Computed values

C₃Sn₂Zr₅ [R3̄m] was studied in HSE06, where its formation energy from the elements equals -0.97 eV per atom.